DFT results

Calculations on Cs1 Nb1 O6 Sr1 W1 in F-43m, #216 with TPSS (remark: doubtful: it includes the strain energy of another functional's geometry) yield an E_form of -2.34 eV atom⁻¹.

Calculations on PbO in Cmc21 (on the lattice of SnO) with DFT (LDA) yield an average electron effective mass of 0.26 m_0.

Calculations on nickelous oxide in Fm-3m, #225 ((110) biaxial strain, ε = -1%) with DFT-PBE yield a D_calc of 6.691 g/cm³, a mean nearest-neighbor separation of 2.086 Å, a minimum first-shell coordination distance d_min of O of 2.086 Å, a longest O bond length in the first coordination shell of 2.108 Å and a lattice strain Δd/d_0 of the (110) planes of 1.135 %. In experiments on unstrained NiO (Fm-3m), the density is 6.8 g/cm³ (crystallised).

With DFT (LDA), we obtain for rubidium tribromoplumbate in Pm-3m, #221 (lattice fixed to that of RbCdBr3) (remark: without LO-TO splitting) a maximum zone-center phonon frequency (no LO-TO splitting) of 197 cm^-1.

Calculations on As1 Cd1 P1 Zn2 in P4mm, #99 with LAK yield a calculated band gap E_g of 0.00 eV.

With DFT (LDA), we obtain for Ge1 O8 Si2 Sn1 in Pm, #6 a calculated band gap E_g of 2.36 eV.

With DFT-r2SCAN, we obtain for strontium titanium trioxide in Amm2, #38 (uniaxially strained by -3% along [001]) a strain energy of 10.74 meV per atom and a uniaxial stress (+ tensile, − compressive) of -9.499 GPa.

With SCAN, we obtain for InSb in P4/mmm (started as P4/mmm) a N(E) within ~0.2 eV of E_F of 0.520 states/eV per atom and a Fermi-surface average of v_F of 9.919 10⁵ m/s.